DFT results

Sr2CrWO6 double perovskite (#87) / r2SCAN / E_f -2.82 eV atom⁻¹
trigonal Ca7BeV4O12 (#156) / HSE06 / E_f -2.71 eV atom⁻¹
monoclinic Rb2Zn2O3 (#12) / HSE06 / E_f -1.35 eV atom⁻¹
tetragonal K2MgSiTe2Se2 (#113) / r²SCAN+rVV10 / E_f -1.03 eV atom⁻¹
Cu(NO3)2 (P41212) / r²SCAN+U+rVV10 / E_f -0.45 eV atom⁻¹; vs experimental value: Cu(NO3)2 (phase not stated): formation enthalpy -302.9 kJ/mol (298 K)
NaV2O4 (Pmmn) / r²SCAN+U / E_f -2.40 eV atom⁻¹
trigonal KSr2YPtZn3 (#164) / r²SCAN+rVV10 / E_f -0.45 eV atom⁻¹
cubic Mg3TiNi2 (#227) / r2SCAN / E_f -0.25 eV atom⁻¹
tetragonal FeRuIrGe (#129) / r2SCAN / E_f -0.14 eV atom⁻¹
monoclinic Cs4Bi2O5 (#12) / r²SCAN+rVV10 / E_f -1.48 eV atom⁻¹
orthorhombic ordered SiSe0.5S1.5 (#66) / r²SCAN+rVV10 / E_f -0.68 eV atom⁻¹
hexagonal Re2C (#194) / r2SCAN / E_f -0.09 eV atom⁻¹
cubic dysprosium orthogallate (DyGaO3) (#206) / r2SCAN / E_f -3.03 eV atom⁻¹
tetragonal Mn2Co6Al7Pb (#129) / r2SCAN / E_f -0.38 eV atom⁻¹
tetragonal ordered TlIn0.5Ga0.5Te2 (#121) / r²SCAN+rVV10 / E_f -0.46 eV atom⁻¹
orthorhombic Cs2AgVTe4 (#70) / r²SCAN+rVV10 / E_f -0.75 eV atom⁻¹
hexagonal Li2Hf3N4 (#186) / r2SCAN / E_f -1.51 eV atom⁻¹
tetragonal CdBeTe2 (#122) / r²SCAN+rVV10 / E_f -0.47 eV atom⁻¹
Sc8Mg4Hf4As15Te (P4mm) / r2SCAN / E_f -1.24 eV atom⁻¹
triclinic LiBa7Ca8(O2)16 (#1) / PBE0 / E_f -1.85 eV atom⁻¹
orthorhombic LaCeLuPN5 (#69) / r2SCAN / E_f -1.59 eV atom⁻¹
tetragonal AcCuSb2 (#139) / PBEsol / E_f -0.70 eV atom⁻¹
Ca3ScAlSiS8 (P21/c) / r2SCAN / E_f -1.76 eV atom⁻¹
rhombohedral ordered Mg0.5Hg0.5In2Se4 (#160) / r²SCAN+rVV10 / E_f -0.73 eV atom⁻¹
BaSr(O2)2 (C2/m) / r2SCAN / E_f -2.08 eV atom⁻¹
tetragonal tungsten phosphide (WP) (#109) / r2SCAN / E_f -0.38 eV atom⁻¹
tetragonal Cs2RbMg2Cl7 (#139) / r²SCAN+rVV10 / E_f -2.33 eV atom⁻¹
monoclinic Bi2Si2O7 (#12) / PBEsol / E_f -2.14 eV atom⁻¹
triclinic Be15In2Ge15N32 (#1) / r²SCANh / E_f -0.69 eV atom⁻¹
Ba16PtW7O40 (Cm) / HSE06 / E_f -2.59 eV atom⁻¹
triclinic La7PmBi7IO32 (#1) / PBEsol / E_f -1.99 eV atom⁻¹
rhombohedral Co5Ir (#166) / r2SCAN / E_f 0.07 eV atom⁻¹